DFT results

| Crystal | Space group | Functional | Theoretical band gap Eg [eV] |
|---|---|---|---|
| ordered CdS0.25Se0.75 | Cm | DFT-HSE06 | 1.7 |